1. magnesium titanate [C2/m], (001) facet, 12.7 Å thick film: DFT-PBE calculated smallest direct gap 2.934 eV [lab value: bulk MgTiO3 (R-3): band gap 3.7 eV (298 K)]
2. 4H-lead iodide, Cu substitutional on Pb (CuPb), 1 in every 8 substituted: PBE+D3 (remark: doubtful) net spin moment of the cell 1 μB, largest spin moment on one atom 0.320 μB